- the 180° domain wall on (100) in polar orthorhombic (Pca21) Hf0.5Zr0.5O2, with the tetragonal pattern kept and the polar layers shifted by half a cell, cations ordered in planes that alternate along c: PBEsol (remark: not checked against measurements; the cell's two walls differ) domain wall energy 406.4 mJ/m²
- the 180° domain wall on (10-10) in wurtzite BeO, the zigzag inversion boundary IDB*, at -4% biaxial strain across the polar axis: HSE06 on r2SCAN+rVV10 geometries (remark: not checked against measurements) domain wall energy 245.5 mJ/m², domain-wall motion barrier per unit wall area 671.2 mJ/m²
- 180° wall between polar domains on the (21-30) plane of wurtzite SiC, at +2% biaxial strain transverse to the polar axis, IDB* domain wall, kink-to-kink distance 2½ cells, step carried by the kinks already present: PBEsol (remark: not checked against measurements) domain wall energy 480.6 mJ/m², domain-wall motion barrier per unit wall area 325.5 mJ/m², ΔP between the adjacent domains 365.3 μC cm⁻²
- 180° wall between polar domains on the (10-10) plane of wurtzite Al0.417Ga0.583N, IDB* (zigzag) domain wall, one random supercell of 216 sites, no configurational averaging: r2SCAN on r2SCAN+rVV10 geometries (remark: not checked against measurements) domain wall energy 304 mJ/m², mean Eb for domain wall motion by one step, wall kept flat 563 mJ/m²
- the 180° domain wall on (010) in polar orthorhombic (Pca21) HfO2, with the tetragonal pattern reversed and the polar layers in register, which is locally Pbca, strained across the polar axis by 0% along a and +1.5% along b: r²SCAN (remark: not checked against measurements) domain wall energy -12.5 mJ/m², coherent domain-wall motion barrier per step, with O kept in its cation tetrahedron 592.9 mJ/m², polarisation change across the wall, with oxygen remaining in its cation tetrahedron 99.7 μC cm⁻²
- 180° wall between polar domains on the (11-20) plane of wurtzite GaN, armchair boundary between domains of opposite polarity: PBEsol (remark: not checked against measurements) domain wall energy 371.5 mJ/m², domain-wall motion barrier per unit wall area 304.1 mJ/m², ΔP between the adjacent domains 267.6 μC cm⁻²
- 180° wall between polar domains on the (11-20) plane of wurtzite CuI, armchair boundary between domains of opposite polarity: HSE06 on r2SCAN+rVV10 geometries (remark: not checked against measurements; a lower form on the path isn't counted) domain wall energy 88.7 mJ/m², domain-wall motion barrier per unit wall area 44.5 mJ/m²
- 180° wall between polar domains on the (11-20) plane of wurtzite Zn0.917Cd0.083O, a-plane (armchair) inversion domain boundary, one random occupation of 240 lattice sites: LDA on r2SCAN+rVV10 geometries (remark: not checked against measurements) domain wall energy 205 mJ/m², mean Eb for domain wall motion by one step, wall kept flat 143 mJ/m²